Computed values

Crystal; System; Theory; Remark; Result
AlN(10-10), with one NH2 on each top Al and one H on each top N; "band of the symmetric N-C stretch of CH3 bonded to N (mixed with the rock of CH3 bonded to N; 3 modes per cell) at the reacting site after the step N-H* + Hf(NMe2)4 → N-Hf(NMe2)3* + HNMe2, 0.9 nm² cell"; rev-vdW-DF2; the product may have lower forms; average length of the bonds undergoing the stretching vibration 1.453 Å
(2×1)-reconstructed Si(001) with all other surface sites left bare; band of the Ge-H stretch of GeH bonded to three Si (one mode per cell) at the reacting site before the step Cl* + H* → HCl(g) (at neighbouring atoms of two dimers in one row (Ge-Cl and Ge-H)), in-plane cell area of 2.4 nm²; r2SCAN+rVV10; -; "average length of the bonds undergoing the stretching vibration 1.531 Å; longitudinal interatomic force constant (Cartesian IFC) of the bond 15.7 eV/Å²"
hydroxylated alpha-Al₂O₃ (0001) carrying 15.3 × 10¹⁴ bridging OH/cm²; "band of the O-H stretch of OH bonded to two Al (the lower in wavenumber of 2 such; 2 modes per cell) at the reacting site before the step O-H* + HfCl4 → O-HfCl3* + HCl, in-plane cell area of 1.4 nm²"; rev-vdW-DF2; -; average length of the bonds undergoing the stretching vibration 0.972 Å
β-Si3N4(0001) with 6.0 NH2 and 6.0 NH per nm²; "band of the Si-N stretch of NH2 bonded to Hf and Si (mixed with the motion of the slab's own bonds; one mode per cell) at the reacting site after the step N-H* + Hf(NEtMe)4 → N-Hf(NEtMe)3* + HNEtMe, 1.5 nm² cell"; rev-vdW-DF2; the product may have lower forms; average length of the bonds undergoing the stretching vibration 1.770 Å
hydroxylated tetragonal SrTiO3(001), SrO-ended, with 3.3 OH that bridge two Sr and 3.3 lattice OH per nm²; band of the O-H stretch of OH bonded to two Sr (4 modes per cell), 1.2 nm² cell; rev-vdW-DF2; the real surface's full reconstruction is left out; average length of the bonds undergoing the stretching vibration 0.969 Å
hydroxylated α-cristobalite SiO₂(101) (single silanols, 4.9 OH/nm²); band of the O-H stretch of OH bonded to Si (2 modes per cell) at the reacting site before the step O-H* + Hf(NEtMe)4 → O-Hf(NEtMe)3* + HNEtMe, in-plane cell area of 1.6 nm²; rev-vdW-DF2; -; average length of the bonds undergoing the stretching vibration 0.976 Å
hydroxylated (-111) face of monoclinic-phase HfO₂ with singly coordinated OH at 2.3 nm⁻² and bridging OH at 2.3 nm⁻²; band of the antisymmetric W-F stretch of F bonded to W (one mode per cell) at the reacting site after the step O-H* + WF6 → O-WF5* + HF, in-plane cell area of 1.3 nm²; rev-vdW-DF2; the product may have lower forms; average length of the bonds undergoing the stretching vibration 1.864 Å
Ge(100)-(2×1):H,OH (one of each per dimer, OH at the same end of every dimer in a row); band of the Ge-O stretch of OH bonded to Ge (one mode per cell) at the reacting site after the step O-H* + Hf(NMe2)4 → O-Hf(NMe2)3* + HNMe2, in-plane cell area of 1.3 nm²; r2SCAN+rVV10; the product may have lower forms; "average length of the bonds undergoing the stretching vibration 1.789 Å; longitudinal interatomic force constant (Cartesian IFC) of the bond 19.5 eV/Å²"